Within VASP (PBEsol), the compound TaMo (B2) with molybdenum richness equal to 0.4 is found to have an average surface energy per unit area of 3.05 J m⁻², a work-function variation of 396 meV and a mean surface stress of 3.08 N/m.